First-principles data

With r²SCAN+rVV10, we obtain for the reaction W-O + H2S → W-SH + H-O of one molecule with one W-O bond in WO$_{3}$ glass (at one 1.7 Å bond picked for a low product, with the attacked W bonded to 4 O, and the leaving O to 1 W, with the molecule beside it, before it reacts) (remark: a learned potential made the glass; other bonds change too; its cells are open ones, with large voids) a Bader atomic charge Q of the attacked tungsten centre of 2.87 e, a net atomic charge of the leaving O from Bader analysis of -0.81 e, a Bader charge of the sulfur from the molecule of 0.11 e and a Bader charge on the transferred H atom of 0.05 e.